{"compound": "C2H6Hg2O6S2", "space_group": "C2/c, No. 15", "system": "P = 1.5 GPa", "method": "MS0", "mean electron mass [m_e]": 0.65}
{"compound": "Al2SSe2", "space_group": "Immm, No. 71", "method": "TASK", "mean electron mass [m_e]": 0.92}